cubic Cs₂TlMoCl₆ [Fm-3m, #225]
functional: r²SCAN+U+rVV10
avg. Bader charge (Cs): 0.90 e
avg. Bader charge (Tl): 0.77 e
avg. Bader charge (Mo): 1.74 e
avg. Bader charge (Cl): -0.72 e

tetragonal SrPd₄Pt₂ [I4/mmm, #139]
functional: DFT (r2SCAN)
avg. Bader charge (Sr): 1.39 e
avg. Bader charge (Pd): -0.17 e
avg. Bader charge (Pt): -0.35 e

Sr2Pd3Zn6 [P-62m]
functional: DFT (r2SCAN)
avg. Bader charge (Sr): 1.38 e
avg. Bader charge (Pd): -0.99 e
avg. Bader charge (Zn): 0.04 e

CaPd6Ga4 [P-6m2]
functional: DFT (r2SCAN)
avg. Bader charge (Ca): 1.45 e
avg. Bader charge (Pd): -0.52 e
avg. Bader charge (Ga): 0.42 e